According to DD-PBE0, the O-site F dopant in amorphous InGaZnO (In/Ga/Zn = 3/2/1) (O site originally coordinated by Ga (1.82 Å), Zn (1.88 Å) and In (2.14 Å)) (remark: a learned potential made the glass; not checked against measurements; one site in one model) has a transition level below conduction band (+1/-1) of -0.51 eV.